According to CHGNet 0.3.0 (machine-learned potential), PtSSn in P213 has a V/N of 20.2 Å³ per atom.
According to PET-OMAD-S+D3(BJ) (machine-learned potential), C4GeSi5 in I-4 has a V/N of 11.7 Å³ per atom.
At the rev-vdW-DF2 level, AlB2P3 in Cmcm shows a V/N of 17.9 Å³ per atom.
According to PBE+D3(BJ), TaW2MoS8 in Pmm2 has a V/N of 17.7 Å³ per atom.
At the GGA-PBE level, CuF3Zn in Cmcm (at 16 GPa) shows a V/N of 10.1 Å³ per atom.
At the GGA-PBE level, MgO3Zn2 in P3m1 (at 4 GPa) shows a V/N of 11.9 Å³ per atom.
According to GGA-PBE, Ca2MoO8W in C2 has a V/N of 14.3 Å³ per atom.
According to GGA-PBE, Al3CuLa in I4mm has a V/N of 19.8 Å³ per atom.
At the GGA-PBE level, CoMo3 in R-3m (remark: not the ground state) shows a V/N of 14.7 Å³ per atom.
At the DFT-LDA level, Ge2SiSn in P3m1 ((0001) in-plane biaxial strain of +2%) shows a V/N of 24.9 Å³ per atom.
According to PET-OMAD-S (machine-learned potential), W2MoO9 in Cmmm (at 10 GPa) has a V/N of 14.2 Å³ per atom.
At the r²SCAN level, AlGa2InSb4 in Pmm2 ((001) in-plane biaxial strain of -1.6%) shows a V/N of 30.0 Å³ per atom.